Formula  System  Method  Remark  C_Q(⁷¹Ga) [MHz]  Electric field gradient asymmetry parameter
InGaZnO4 in a low-density amorphous state at 4.75 g/cm³  Ga atom (neighbours O at 1.80, 1.81, 1.84 and 1.88 Å; nearest metal In at 2.99 Å; 2.21 Å from the defect) at an O vacancy (charge +2; the missing O was bonded to 3 In and 1 Ga; nearest metals In at 2.0 Å, Ga at 2.2 Å, In at 2.4 Å, In at 2.8 Å and Zn at 3.5 Å)  LAK on r²SCAN geometries  such values missed their lab check; a learned potential made the glass  11.7  0.67